Calculated properties

According to DFT (PBEsol), Li$_2$TlGaS$_4$ (No. 82) has a static dielectric constant ε$_0$ of 9.7.
At the DFT (r2SCAN) level, NaYRuH6 (F-43m) shows a static dielectric constant ε$_0$ of 11.8.
At the DFT (PBEsol) level, Sc$_3$YO$_6$ (No. 148) shows a static dielectric constant ε$_0$ of 17.7.
According to DFT (PBEsol), Sr$_3$Ca$_3$GeS$_8$ (No. 166) (remark: doubtful) has a static dielectric constant ε$_0$ of 12.3.
According to DFT (r2SCAN), CdAu$_2$GeS$_2$Se$_2$ (No. 5) has a static dielectric constant ε$_0$ of 8.2.
At the DFT (r2SCAN) level, tetragonal KN$_3$ (No. 140) (-3% axial strain along [100] at fixed cross-section) shows a static dielectric constant ε$_0$ of 5.0. When unstrained KN3 (I4/mcm) is measured, the static permittivity is 6.9.
According to DFT (PBEsol), Cd$_2$Sc$_3$InO$_8$ (No. 166) (-1.2% isotropic strain within the (0001) plane) has a static dielectric constant ε$_0$ of 14.5.
At the DFT (r2SCAN) level, K$_2$ScTlI$_6$ (No. 146) shows a static dielectric constant ε$_0$ of 9.5.
At the DFT (r2SCAN) level, CsK$_2$InCl$_6$ (No. 146) (+1% isotropic strain within the (0001) plane) shows a static dielectric constant ε$_0$ of 5.7.
At the DFT (r2SCAN) level, SrCO$_3$ (No. 160) shows a static dielectric constant ε$_0$ of 7.8. Experimentally, SrCO3 (Pnma) has a static permittivity of 8.85.
At the DFT (PBEsol) level, BaBiSbO$_6$ (No. 149) shows a static dielectric constant ε$_0$ of 11.2.
According to DFT (PBEsol), Be2HgZnSe4 (Cm) (remark: doubtful) has a static dielectric constant ε$_0$ of 11.8.
At the DFT (PBEsol) level, Sr$_2$PtH$_4$ (No. 139) (remark: doubtful: the k-mesh, or the interpolation on it, may be too coarse) shows a static dielectric constant ε$_0$ of 16.1.
According to DFT (r2SCAN), Zn2Ga3AlO8 (R-3m) (-1.5% biaxial strain in the (0001) plane) has a static dielectric constant ε$_0$ of 9.6.
At the DFT (PBEsol) level, NaBeP (No. 187) shows a static dielectric constant ε$_0$ of 11.2.
According to DFT (r2SCAN), CdS (P42/mnm) has a static dielectric constant ε$_0$ of 8.5. As measured, CdS (wurtzite, P63mc) has a static permittivity of 10 (300 K).
At the DFT (PBEsol) level, SrNa$_2$SiS$_3$Se (No. 8) shows a static dielectric constant ε$_0$ of 11.5.
At the DFT (PBEsol) level, Al$_7$P$_4$SbAs$_2$ (No. 1) shows a static dielectric constant ε$_0$ of 11.4.
At the N12 level, NaCaBN$_2$ (No. 119) shows a static dielectric constant ε$_0$ of 5.8.
At the DFT (r2SCAN) level, tetragonal YOF shows a static dielectric constant ε$_0$ of 13.6.
At the DFT (PBEsol) level, CsRbK$_2$Zn$_2$O$_4$ (No. 38) shows a static dielectric constant ε$_0$ of 9.3.
At the DFT (r2SCAN) level, LiGaSeS (No. 24) (+1.5% isotropic strain within the (001) plane) shows a static dielectric constant ε$_0$ of 7.8.
According to DFT (PBEsol), InGa5P6 (R3) (remark: doubtful) has a static dielectric constant ε$_0$ of 12.6.
According to DFT (PBEsol), Ga2MgSeSTe2 (P1) has a static dielectric constant ε$_0$ of 10.9.
According to DFT (r2SCAN), hexagonal InGaO$_3$ (uniaxial strain ε = -2.25% along [11-20]) has a static dielectric constant ε$_0$ of 11.7.
According to DFT (PBEsol), Mg$_6$SSe$_2$Te$_3$ (No. 6) (-1.2% isotropic strain within the (100) plane) has a static dielectric constant ε$_0$ of 7.8.
At the DFT (PBEsol) level, AuGaSiSe$_4$ (No. 82) (remark: doubtful) shows a static dielectric constant ε$_0$ of 13.0.
At the DFT (PBEsol) level, Ca$_2$V$_2$O$_7$ (No. 12) shows a static dielectric constant ε$_0$ of 9.6.
According to r2SCAN+D3(BJ), LiSc$_2$TaO$_6$ (No. 146) has a static dielectric constant ε$_0$ of 18.0.
According to DFT (PBEsol), Ba4SeTe3 (Cmmm) has a static dielectric constant ε$_0$ of 13.6.
At the DFT (PBEsol) level, Ba$_2$ZrSnO$_6$ (No. 225) (under 3 GPa) shows a static dielectric constant ε$_0$ of 26.4.
According to DFT (PBEsol), Ba$_3$Zr$_2$PbO$_9$ (No. 164) (biaxially strained by -2.25% in the (0001) plane, cell otherwise fixed) has a static dielectric constant ε$_0$ of 42.8.